First-principles data

## the gas-phase reaction CH3CH2OH → C2H4 + H2O
CCSD(T)//PBE0-D3(BJ) results
remark: the same calculation in ωB97M-V missed its lab check on main-group barriers
activation enthalpy at 298 K (one step): 274.5 kJ mol⁻¹

## the gas-phase reaction Rh(iPr-amd)(C2H4)2 + NH3 → Rh(NH2)(C2H4)2 + HiPr-amd, iPr-amd: N,N'-diisopropylacetamidinato
ωB97M(2)//PBE0-D3(BJ) results
remark: not checked against measurements; the saddle lies below the separated products; the barrier from the reactants' complex may be much higher
apparent enthalpy barrier of the single step at 298 K, relative to infinitely separated reactants: 9.7 kJ mol⁻¹